First-principles data

HISS predicts that TaNbAsSb [Pc, #7] has a theoretical band gap of 0.00 eV. PET-OMat-S (machine-learned potential) predicts that La4Cu3Zn [P4/mmm, #123] (under 8 GPa pressure) has a volume of 22.0 Å³ per atom. r²SCAN gives WMo2Pt [P4_2/mmc, #131] a ρ_calc of 15.24 g cm⁻³, a ⟨d_NN⟩ of 2.562 angstrom, a cell parameter a of 4.972 angstrom, a c of 5.031 angstrom and a mean W-site bond distance (CN = 14) of 2.898 angstrom. SevenNet-l3i5 (machine-learned potential) gives LiLuAg [P-62m] (remark: doubtful: it relaxed to a cell whose proportions differ from the given one's by over 8%) a heat of formation of -0.23 eV/atom.